Calculated properties

MN15-L gives Mg$_2$ZrN$_2$ in P$\bar{3}$m1 (-1% uniaxial strain along [0001]) an electronic density of states near the Fermi level (within about 0.2 eV) of 0.230 states/eV per atom.